Simulation summary

At the r2SCAN level, tetragonal Al2S4Sr (space group I422) shows a hole mass (harmonic mean over directions) of 1.383 m_e.

According to HSE03, orthorhombic Al2As3Ga2Sb (space group Amm2) has a hole mass (harmonic mean over directions) of 0.180 m_e.

According to PBEsol, rhombohedral Ca3Nb2O8 (space group R-3m) (remark: doubtful) has a hole mass (harmonic mean over directions) of 1.847 m_e.

At the TASK level, rhombohedral AlO3Sc (space group R-3) (remark: doubtful) shows a hole mass (harmonic mean over directions) of 2.198 m_e.